DFT results

According to DD-RSH-CAM, an Au atom occupying a Zn lattice site in ZnMgO₂ (Pmc2₁) (alloy with an ordered atomic arrangement) has a distance from the Au atom to its nearest neighbour, O (charge 0) of 2.07 Å, a displacement of the Au atom from the lattice site (charge 0) of 0.42 Å, a distance from the Au atom to its nearest neighbour, O (charge -1) of 2.07 Å and a displacement of the Au atom from the lattice site (charge -1) of 0.68 Å.
At the DD-RSH-CAM level, an Au atom occupying a Ta lattice site in LiNbO3-type TaLiO₃ shows a distance from the Au atom to its nearest neighbour, O (charge +4) of 1.93 Å, a displacement of the Au atom from the lattice site (charge +4) of 0.24 Å, a distance from the Au atom to its nearest neighbour, O (charge +3) of 1.93 Å, a displacement of the Au atom from the lattice site (charge +3) of 0.24 Å, a distance from the Au atom to its nearest neighbour, O (charge +2) of 1.93 Å and a displacement of the Au atom from the lattice site (charge +2) of 0.20 Å.